First-principles data

crystal	system	functional	remark	result
a-SiO₂ surface with OH coverage of 4.1 nm⁻²	etch step (*O)2SiF2 + COF2(g) → (*O)SiF3 + *OCOF (COF2 breaking the Si-O back bond; once the site has reacted with 1 HF), Si site with initial bond lengths Si-F 1.57, 1.58 Å and Si-O 1.59, 1.61 Å, breaking the 1.61 Å bond, 1.45 nm² cell	rev-vdW-DF2//r2SCAN+rVV10	not checked against measurements; one patch of a glass that a learned potential made; one site of one small amorphous model; the surface is metastable, as it has a lower form	adsorption energy before reaction (negative if bound) -0.51 eV; reaction energy (from the separated reactants to the product) -0.51 eV; reaction energy (from the separated reactants to the product, at the best site found) -0.77 eV
bare Mo(110) surface	C atom (bonded to 2 H and 2 C; 3.4 Å above the adsorbate-free surface's top heavy atom; one of 3 alike) of intact adsorbed HexSH, θ = 0.89 nm⁻²	RPBE ΔSCF on r2SCAN+rVV10 geometries	its lab check passed, but had no case like this; at best metastable, as a reacted form is lower	core-level C 1s binding energy (from the Fermi level, calibrated to one measured line) 284.80 eV
a-InGaZnO₄ obtained at a quenching rate of 3 K ps⁻¹	O atom (neighbours Ga at 1.80 Å (which has 4 O), Zn at 1.91 Å (4 O), In at 2.21 Å (5 O); 3.5 Å from the defect) at an O vacancy holding one H (charge -1; as H on metal; the missing O was bonded to 2 In and 1 Ga; nearest metals Ga at 1.5 Å, In at 1.8 Å, In at 2.3 Å, Zn at 3.1 Å and Zn at 3.2 Å)	HSE06 on r2SCAN geometries	such values missed their lab check; a learned potential made the glass; it may ionize in a larger cell; metals trap two of the electrons, and in HSE06 such forms are almost never as stable as charge +1; the sign means little, as η is near 1	quadrupole coupling C_Q of ¹⁷O 4.89 MHz; field-gradient asymmetry η 0.89
pristine Ru(0001)	reaction C5H14NSi* + H2 → SiMe3(NMe2) + H* at a full inhibitor layer of (dimethylamino)trimethylsilane (bound by SiMe3(NMe2) → SiC5H14N* + ½ H2; 1.9 per nm²), simulation cell cross-section 1.57 nm²	RPBE//r2SCAN+rVV10	r2SCAN+rVV10 missed its lab check on layers' densities and losses; a barrierless path may exist; includes a rearrangement of the surface; the adsorbed molecule has a nearly broken bond	activation barrier (from the adsorbed state) 0.11 eV
diamond cubic silicon	Ti interstitial defect (Tiᵢ), most stable configuration of each charge state	DD-r2SCAN	-	isotropic principal value of the elastic dipole (positive if it expands the crystal) (charge +1, Fermi level at the valence band top) 5.5 eV
gaseous ZrOI2⁺	doublet, cation of: diiodooxozirconium	ωB97X-D3(BJ)	-	Zr-O distance 1.689 Å; Zr-I distance (center to ligand) 2.733 Å; I-Zr-I angle 72 degrees; I-Zr-O angle 109 degrees
amorphous HfO₂ surface at a coverage of 6.7 OH per nm²	surface Hf atom (bonded to 6 O, and to F of the adsorbate; 3.1 Å below the adsorbate-free surface's top heavy atom) beside intact adsorbed MoF6, θ = 0.84 nm⁻²	HSE06 ΔSCF on r2SCAN+rVV10 geometries	its lab check passed, but had no case like this; one small patch, and a learned potential made the glass; partly dissociated, with a bond stretched by over 18%; its calibration, in a metal, may not carry over; a bond of the surface opens; less sure for a transition metal in a compound	core-level Hf 4f7/2 binding energy (from the vacuum level of the adsorbate-free surface, calibrated to one measured line) 21.26 eV
formation of the Rh(CO)₂⁺/F⁻ ion pair in electron collisions with free RhF(CO)₂ molecules	-	PBE0-D3(BJ)//ωB97X-D3(BJ)	not checked against measurements; a ground state's spin is unsure	thermochemical threshold energy at 0 K 8.94 eV
H loss from SiH₂N(C(CH₃)(NCH₃))(CH₃)* to give SiHN(C(CH₃)(NCH₃))(CH₃)* + H* on the Co(0001) facet	-	harmonic transition-state theory on optB88-vdW//rev-vdW-DF2	the same calculation in rev-vdW-DF2 missed its lab check on barriers	log10 of the forward rate constant in s⁻¹ (200 °C) 11.1; log10 of the forward rate constant in s⁻¹ (300 °C) 11.4; log10 of the forward rate constant in s⁻¹ (400 °C) 11.6; log10 of the backward rate constant in s⁻¹ (300 °C, per site at unit coverages) 9.9